[RPBE + Boltzmann transport] Ta₂N (P3̄m1) (remark: the same calculation in r2SCAN missed its lab check): a-axis phonon-limited resistivity at 373 K = 27.6 μΩ·cm, electrical resistivity due to phonon scattering at 373 K, current along c = 16.5 μΩ·cm, directionally averaged electron-phonon resistivity at 373 K = 22.6 μΩ·cm
[one-shot HSE06 on r2SCAN+rVV10 orbitals and geometries] isolated slab with 3 metal-atom layers built from bulk ferroelectric Pca21 ZrO₂ in the (111) orientation, polar axis c, bare (remark: not checked against measurements; the k-mesh can miss a band edge): ionization potential (IP) on the positive-polarization side = 7.15 eV, ionisation energy I of the surface with negative bound charge = 7.92 eV, electron affinity of the positive polar surface = 2.24 eV, electron affinity of the negative polar surface = 3.01 eV, computed band-gap energy (counting any surface states) = 4.90 eV
[LDA on r2SCAN+rVV10 geometries] wurtzite-phase Al₀.₆₇Sc₀.₃₃N (0001) layer between two grounded C-terminated TiC (111) contacts, 8 cation planes thick, ordered alloy with zigzag chains of the rarer cation, rock-salt TiC strained to fit the film, single domain (remark: not checked against measurements; the electrode is strained by up to 7.1%; an electrode reconstructed; an interface reacted; a band edge is near the Fermi level in r2SCAN+rVV10, so carriers may spill into the film): through-thickness electric field in the film (positive along P, negative against it) = -7.8 MV/cm
[RPBE//rev-vdW-DF2] F* on Si-terminated tetragonal MoSi₂(112) with additional Si preadsorbed at a coverage of 7.3 nm⁻², 1.24 nm² cell (remark: the same calculation in rev-vdW-DF2 missed its lab check on clean surfaces; the surface itself rearranges; the layer rearranges into a lower form than its reference; the search may have missed a lower arrangement of the layer): chemisorption or physisorption energy (negative if bound) = -4.97 eV, change in adsorption energy relative to the clean surface (positive = weaker binding) = 0.25 eV
[LAK on r2SCAN geometries] In-Ga-Zn oxide (amorphous, 2:3:1 metal atomic ratio), In atom (neighbours O at 2.08, 2.09, 2.10 and 2.18 Å; nearest metal Ga at 2.96 Å; 1.67 Å from the defect) with the most spin in its sphere at an O vacancy holding one H (charge 0; as H on metal; the missing O was bonded to 2 In and 2 Ga; nearest metals In at 1.7 Å, Zn at 1.8 Å, Ga at 2.2 Å, Ga at 3.2 Å and Ga at 3.6 Å) (remark: not checked against measurements; a learned potential made the glass; it may ionize in a larger cell; the isotropic part lacks core polarization; this form is never the stable one in HSE06): ¹¹⁵In Fermi contact hyperfine coupling = 1644 MHz, ¹¹⁵In HFCC (smallest-magnitude principal component) = 1565 MHz, middle eigenvalue of the In-115 hyperfine matrix (ordered by magnitude) = 1572 MHz, ¹¹⁵In A-tensor principal value (largest by absolute value) = 1795 MHz
[r²SCAN] S at the Σ5 (210)[001] symmetric tilt grain boundary in fcc Ir, one solute atom per 0.83 nm² (remark: not checked against measurements; the fracture surfaces are metastable): ΔE_seg,FS from substitutional bulk Ir, minimum-energy site on either fracture surface, negative if bound = -5.59 eV
[transition-state theory on r2SCAN+rVV10] SiOCH model surface of methylated a-SiO₂ (2.8 Si-CH₃/nm², 1.4 OH/nm²), reaction O-H* + CoCp(CO)2 → O-Co(CO)2* + CpH (CoCp(CO)2 = dicarbonyl(cyclopentadienyl)cobalt) at a full inhibitor layer of bis(dimethylamino)dimethylsilane (bound by SiMe2(NMe2)2 + H* → SiC4H12N* + C2H7N; 0.7 per nm²), 1.45 nm² cell, gas at 10 Pa (remark: not checked against measurements; one patch of a glass that a learned potential made; the slab may have a lower form; with estimated vibrations): log10 of the forward prefactor in s⁻¹ at 250 °C, with the adsorbed state as the initial state = 12.3, base-10 logarithm of the unimolecular rate constant from the adsorbed state in s⁻¹ at 250 °C = -7.2
[GGA-PBEsol] cation-codoped polar orthorhombic HfO₂ containing Lu (3.12% of cation sites) and Nb (3.12% of cation sites), stress-free, one quasi-random Hf30LuNbO64 cell, single domain, axis 1 the long one and 3 along the polarization as counted from fluorite (remark: not checked against measurements): piezoelectric charge constant d33 = -1.9 pm/V, piezoelectric charge constant d31 = -2.9 pm/V, piezoelectric charge constant d32 = -1.9 pm/V, piezoelectric charge constant d15 = -2.6 pm/V, piezoelectric charge constant d24 = 7.9 pm/V, effective thin-film piezoelectric constant d33,f, clamped in plane, along c = -3.46 pm/V
[DD-PBE0] F interstitial in low-density amorphous InGaZnO₄ (5.53 g/cm³), mean over sites, Fermi level at the conduction band minimum, against ½F2 (remark: a learned potential made the glass; not checked against measurements): defect formation energy, q = -1 = -3.90 eV
[ωB97X-D3(BJ)] abstraction RuCl₄(g) + H(g) → RuCl₃(g) + HCl(g) (remark: a ground state's spin is unsure): activation entropy at 298 K and 1 bar (from separated reactants, quartet path) = -84.8 J/(mol K), zero-point contribution to the activation enthalpy (from separated reactants, quartet path) = 14.7 kJ/mol
[LAK on r2SCAN geometries] amorphous In-Zn-O with In:Zn = 1:1, O atom (bonded to 2 In and 2 Zn; 2.65 Å from the defect) at interstitial H (charge -1; as H on metal; nearest metals Zn at 1.6 Å, Zn at 1.8 Å, In at 2.6 Å, In at 2.8 Å and Zn at 3.2 Å) (remark: such values missed their lab check; a learned potential made the glass; usually not the lowest form at this charge; includes a lasting rearrangement of the glass): ¹⁷O quadrupolar coupling constant C_Q = 0.84 MHz
[HISS] an interstitial O2 molecule in amorphous In-Ga oxide (In:Ga = 1:2), at a site beside a void where it rests at charge 0 as a triplet O2 molecule, with O bonded to no metal, and O bonded to no metal (remark: a learned potential made the glass; not checked against measurements, and a related check on crystals missed; one site in one model; includes a lasting rearrangement of the glass): (2-/0) CTL below the CBM = 1.08 eV, (-/0) CTL below the CBM = 0.89 eV, (2-/-) CTL below the CBM = 1.26 eV
[LAK with a full core hole on r2SCAN geometries] In-Ga-Zn oxide (amorphous, 1:1:2 metal atomic ratio), O atom (neighbours Ga at 1.80 Å (which has 4 O), Zn at 1.96 Å (4 O), Zn at 1.96 Å (4 O)), defect-free, quenched sample 2, 1 eV broadening, energy scale calibrated to ZnO's measured peak (remark: such values missed their lab check; a learned potential made the glass): X-ray absorption onset E_onset at the O K edge (0.25 Mb criterion) = 532.03 eV, normalized first moment of the O K-edge XAS spectrum over 528–548 eV = 538.43 eV, O K-edge NEXAFS peak position (1st of 4) = 535.4 eV, position of the 2nd of 4 oxygen K-edge absorption peaks = 537.1 eV, O K-edge XANES peak position (peak 3 of 4) = 541.2 eV, energy position of peak 4 of 4 in the O K-edge X-ray absorption near-edge structure = 543.1 eV
[LAK] CrB-type SrGe, r2SCAN structure, axes c < a < b: ballistic-limit conductance per cross-sectional area, current crossing the (111) plane = 0.182 ×10¹⁵ S/m²
[RPBE ΔSCF on r2SCAN+rVV10 geometries] bare CoSi2(111), ending in a Si-Co-Si trilayer, surface Co atom (bonded to 6 Si, and to C of the adsorbate; 0.1 Å below the adsorbate-free surface's top heavy atom) beside intact adsorbed CoCp(CO)2, coverage 0.91 per nm² (remark: its lab check passed, but had no case like this; partly dissociated, with a bond stretched by over 18%; its calibration, in a metal, may not carry over): cobalt 2p3/2 electron binding energy below the Fermi level after calibration against a single experimental peak = 778.88 eV
[RPBE on r2SCAN geometries] In atom dissolved interstitially in amorphous W₂N, relaxed from the largest voids, mean over sites (remark: not checked against measurements; a learned potential made the glass; the glass settled further at some sites): formation energy in the In-rich limit (bulk In reference) = 1.39 eV
[scalar-relativistic r2SCAN] an isolated pair of neutral Si and Rh atoms, lowest electronic state found, classical scattering by the repulsive part of the potential, Rh striking Si at rest, by laboratory energy (remark: not checked against measurements): nuclear stopping cross section at 466 eV = 561 eV Å², nuclear stopping cross section at 1399 eV = 1060 eV Å², nuclear stopping cross section at 4664 eV = 1780 eV Å², nuclear stopping cross section at 13992 eV = 2570 eV Å²
[ωB97X-D3(BJ)] gaseous Y(NH2)3, name: triamidoyttrium: yttrium–nitrogen distance (centre to ligand) = 2.161 angstrom, N–Y–N valence angle = 120 deg
[r2SCAN-D4//ωB97X-D3(BJ)] formation of Ru(SiH₂Cl)Cl(CO)₃ from RuCl₂(CO)₃ and SiH₂ via gas-phase insertion (remark: the same calculation in ωB97M-V missed its lab check on transition metals' reaction enthalpies): enthalpy of reaction at 298 K = -371.7 kJ mol⁻¹
[transition-state theory on rev-vdW-DF2//r2SCAN+rVV10] non-crystalline Si₃N₄ with 4.3 surface NH₂ and 4.3 surface NH per square nanometer, reaction N-[C6H12BO2]* + MoCl5 → N-MoCl4* + [C6H12BO2]Cl at a full inhibitor layer of pinacolborane (bound by HBpin + H* → BC6H12O2* + H2; 1.7 per nm²), less one molecule per cell,, 1.16 nm² cell, gas at 10 Pa (remark: not checked against measurements; its edge-sharing tetrahedra may be unusually reactive; one patch of a glass that a learned potential made; the slab has a lower form; with estimated vibrations): log10 of the net rate per site in s⁻¹ at 250 °C, ignoring competing reactions = -19.6, log10 of the net rate per site in s⁻¹ at 400 °C, ignoring competing reactions = -15.8, log10 of the net rate per site in s⁻¹ at 550 °C, ignoring competing reactions = -13.4
[HSE] zinc-blende Si₀.₅Ge₀.₅, carbon-vacancy pair (C_Si–v_Si), an ordered alloy, net spin 1 μB at charge -1 and 0 μB at charge -2 (remark: the spin is unsure; the same atoms are lower as another defect; a lower electronic state was found; such values missed their lab check): relaxation energy in charge state -1, from the equilibrium geometry of charge state -2 = 0.12 eV, Huang-Rhys parameter for charge state -1, from the relaxed geometry of charge state -2 = 9.6, effective harmonic phonon energy of the q = -1 potential energy curve in the -1/-2 configuration coordinate diagram = 13 meV, relaxation energy in charge state -2, from the equilibrium geometry of charge state -1 = 0.14 eV, Huang-Rhys parameter for charge state -2, from the relaxed geometry of charge state -1 = 10, effective harmonic phonon energy of the q = -2 potential energy curve in the -1/-2 configuration coordinate diagram = 14 meV
[r2SCAN+rVV10] bare, unpassivated (110) RuAl, F atom (bonded to Ta, and to Ru of the surface; one of 2 alike) of intact adsorbed TaF5, coverage 1.00 per nm²: interatomic distance between bonded F and Ta atoms = 1.95 angstrom, F(adsorbate)-Ru(surface) bond distance = 2.26 angstrom, z − z(top heavy atom of the adsorbate-free surface) = 2.3 angstrom
[PBEsol on r2SCAN geometries] bare monoclinic HfO2(-111), one impact of a neutral 50 eV Ar atom, incident along the normal, on a line that passes 0.80 Å from O 1.2 Å below the top and 1.59 Å from Hf 1.2 Å below the top, slab at 0 K (remark: not checked against measurements; one trajectory, not a mean): lasting energy change (of the relaxed slab holding the Ar and whatever left it, at rest, over the untouched slab and the free projectile) = 4.83 eV
[r2SCAN+rVV10] a free-standing (101) film of 4 cation layers cut from anatase (I41/amd) TiO2, 2×1 cell, with 2 × (O added as a peroxide) on each face per 39 Å² cell (remark: not checked against measurements): cation layer 1–2 spacing change vs. bulk (layer 1 at surface, avg. of both sides) = -0.2 %, cation layer 2–3 spacing change vs. bulk (layer 1 at surface, avg. of both sides) = -0.4 %